Mg3PtAl3Si2 (space group P-62m) was studied in TM, where its calculated bandgap energy equals 0.00 eV.
InGa2As3 (space group Pmm2) was studied in GGA-PBEsol, where its atomic volume equals 24.4 Å^3/atom.
Within vdW-DF2, tetragonal zirconium germanide Zr₂Ge (space group P4/nmm) is found to have an E_f of -0.48 eV atom⁻¹.
Na2In2S3Se (space group C2) (on the lattice of Ag2In2S3Se) was studied in PET-MAD-S 1.6 (machine-learned potential) (remark: without LO-TO splitting), where its highest Γ-point phonon frequency equals 351 cm-1.
tetragonal strontium gold silicide SrAuSi (space group I-4m2) was studied in HSE06 hybrid DFT, where its bulk modulus K equals 58 GPa.
rhombohedral gold iridium selenide AuIrSe₂ (space group R-3m) was studied in PET-OMat-S (machine-learned potential), where its bulk modulus K equals 92 GPa.
tetragonal PtNiCuAl₃ intermetallic (space group P4mm) was studied in MACE-MPA-0 (machine-learned potential), where its elastic tensor component C44 equals 85.15 GPa, its ν_VRH equals 0.379, its longitudinal acoustic velocity (polycrystalline average) equals 5.170 km/s, its shear sound speed (polycrystalline) equals 2.283 km/s and its Debye temperature from elastic constants equals 324.9 K.
Within MACE-MPA-0 (machine-learned potential), RhPt (space group Pm-3m) (remark: without LO-TO splitting) is found to have a highest Γ-point phonon frequency of 161 cm-1.
ZnAl2SnSb4 (space group I-42m) was studied in r2SCAN meta-GGA, where its volumetric mass density equals 4.937 g/cm3, its ⟨dNN⟩ equals 2.673 Å, its cell parameter a equals 6.247 Å, its unit-cell parameter c equals 12.50 Å and its mean Sb-site bond distance (CN = 4) equals 2.707 Å.
CaHgF4 (space group P4/nmm) (2 + 2 superlattice) was studied in GGA-PBEsol, where its εs equals 9.3.
hexagonal hafnium zirconium vanadium nitride HfZrVN₃ (space group P6₃mc) was studied in r2SCAN meta-GGA, where its electronic density of states near the Fermi level (within about 0.4 eV) equals 0.322 states/eV per atom.
orthorhombic TaRuIrCo intermetallic (space group Pmmm) was studied in BLYP, where its electronic density of states near the Fermi level (within about 0.2 eV) equals 0.880 states/eV per atom and its mean Fermi velocity ⟨vF⟩ equals 3.993 10⁵ m/s.